Simulation summary

## strontium zinc germanide (SrZnGe2) (No. 63)
r2SCAN+rVV10 results
bulk modulus: 60 GPa

## Co8(BO4)(PO4)3F4 (P1)
r2SCAN+U results
density: 4.41 g/cm³
energy above competing phases: 55 meV/atom

## Ba3ZrRu2O9 (P63/mmc), (11-20) surface
r2SCAN results
work function: 4.60 eV

## In3SeS3 (I-43m)
r2SCAN results
energy of formation: -0.67 eV per atom

## Ba3In2O5ClF (No. 107)
r2SCAN results
volume: 18.7 Å³ per atom

## titanium tantalum carbide (TiTa2C) (No. 65), (021) surface
r2SCAN+rVV10 results
surface energy: 3.05 J/m²

## titanium tungsten boride (TiWB2) (No. 38)
r2SCAN results
elongation of the equilibrium shape: 1.03
flatness of the equilibrium shape: 1.07
share of the equilibrium shape on its main form of face: 50 %
mean surface energy of the equilibrium shape: 3.537 J/m²
formation energy of a 5 nm particle: -0.538 eV per atom
sphericity of the equilibrium shape: 0.94

## GaTe (R-3m)
rev-vdW-DF2 results
net moment: 0.00 μB per atom

## Ag8Cd15Ga8GeS32 (P1), (11-1) surface
r2SCAN results
surface energy: 0.37 J/m²

## alpha-MnTe2O5
r2SCAN+U results
bulk modulus: 54 GPa

## Mg3SeS2 (No. 9)
HSE06 results
computed least direct gap: 4.12 eV
computed band gap with spin-orbit coupling: 4.06 eV

## LaNi4Pt (F-43m), (100) surface
r2SCAN results
remark: on (100), with the saddle 0.77 eV below the gas
barrier to splitting gaseous H2O in r2SCAN: 0.00 eV